{"formula": "MgCd5S2Te4", "sg": "P3m1", "xc": "HSE06", "calculated minimum direct energy gap [eV]": 1.071, "orientationally averaged effective hole mass (harmonic average) [m_e]": 0.336}